DFT results

1. hexagonal boron nitride, defect pair of a B vacancy and Mg incorporated on the B sublattice, at the measured lattice, charge -2, atom: Mg with 4 N at 1.89 to 2.47 Å, part of the defect: HSE06 ΔSCF on r2SCAN geometries (remark: such values missed their lab check, which had only other elements; the frozen core may make Mg's shifts 10 to 20% too large) core-level Mg 2p binding-energy shift (relative to Mg on B's site at charge -1) 0.06 eV
2. monoclinic gallium(III) oxide, defect pair of Mg incorporated on the Ga sublattice and Hf incorporated on the Ga sublattice, charge 0, on the Ga site with 6 O at 1.94 to 2.07 Å, atom: Mg with 6 O at 1.99 to 2.19 Å, part of the defect: r2SCAN ΔSCF (remark: such values missed their lab check, which had only other elements; the frozen core may make Mg's shifts 10 to 20% too large) core-level Mg 2p binding-energy shift (relative to Mg on Ga's site at charge -1) 0.54 eV, initial-state part of the Mg 2p shift (relative to Mg on Ga's site at charge -1) 0.55 eV, final-state (screening) part of the Mg 2p shift (relative to Mg on Ga's site at charge -1) -0.01 eV
3. beta-Si3N4 (P63/m), Mg on Si's site next to Ti on Si's site, charge -2, atom: Mg with 4 N at 1.94 to 1.95 Å, part of the defect: HSE06 ΔSCF on r2SCAN geometries (remark: such values missed their lab check, which had only other elements; the frozen core may make Mg's shifts 10 to 20% too large) core-level Mg 2p binding-energy shift (relative to Mg on Si's site at charge -2) 0.16 eV
4. m-zirconium dioxide, defect pair of Mg incorporated on the Zr sublattice and Cl incorporated on the O sublattice, charge -1, on the O site with 3 Zr at 2.05 to 2.16 Å, atom: Mg with 5 O at 1.95 to 2.24 Å and 1 Cl at 2.32 Å, part of the defect: r2SCAN ΔSCF (remark: such values missed their lab check, which had only other elements; the frozen core may make Mg's shifts 10 to 20% too large) core-level Mg 2p binding-energy shift (relative to Mg on Zr's site at charge -2) -0.09 eV, initial-state part of the Mg 2p shift (relative to Mg on Zr's site at charge -2) 0.07 eV, final-state (screening) part of the Mg 2p shift (relative to Mg on Zr's site at charge -2) -0.16 eV